crystal & symmetry & system & method & result \\
\hline
Cd2Zn8S8TeSe & Pm & +1.5% uniaxial strain along [100], other dimensions held & Stillinger-Weber (force field) & ΔE vs. the undeformed cell 2.105 meV per atom; uniaxial tensile stress (negative in compression) 2.036 GPa \\
rock-salt NbC & Fm-3m & +1.6% biaxial strain in the (001) plane, other dimensions held & SevenNet-0 (machine-learned potential) & ΔE vs. the undeformed cell 12.42 meV per atom; half-trace of the in-plane stress tensor (compression negative) 10.51 GPa \\
lithium tantalate (LiTaO3) & R-3c & +2% uniaxial strain along [0001] & CHGNet 0.3.0 (machine-learned potential) & ΔE vs. the undeformed cell 2.156 meV per atom; uniaxial tensile stress (negative in compression) 3.180 GPa \\
germanium monoselenide (GeSe) & - & isolated sheet, +1.6% biaxial strain in its plane & PW91 & ΔE vs. the undeformed cell 2.945 meV per atom; mean in-plane 2D stress (positive = tensile) 0.768 N/m \\